Simulation summary

formula	space group	case	theory	result	observed
SnZr<sub>3</sub>	P6<sub>3</sub>/mmc	-	rev-vdW-DF2	density of electronic states g(E) within roughly 0.4 eV on either side of the Fermi level 0.995 states/eV per atom	-
MgZnPN3	Cm	1 + 1 superlattice	DFT-PBEsol	volume per atom 10.6 Å3/atom	-
GdPd<sub>2</sub>Zr<sub>2</sub>	I4/mmm	-	DFT-r2SCAN	volume per atom 22.9 Å3/atom	-
paramontroseite O<sub>2</sub>V	-	-	DFT-r2SCAN	enthalpy of formation -2.57 eV atom⁻¹	V2O4 (P21/c): formation enthalpy = -1427.2 kJ/mol, or -2.4653 eV/atom (single crystal, 298.15 K, combustion calorimetry)